NbS (No. 109) was studied in DFT (r2SCAN), where its K0 equals 189 GPa.